Computed values

HfGeO4 [P-4m2] was studied in r²SCAN (remark: doubtful: it includes the strain energy of another functional's geometry), where its energy of formation equals -2.59 eV per atom. tetragonal ordered Sn0.5Ge0.25Si0.25O2 [I-4, No. 82] was studied in rigid-ion Morse (force field), where its lowest optical phonon at the zone centre (negative if imaginary) equals 44.88 cm⁻¹.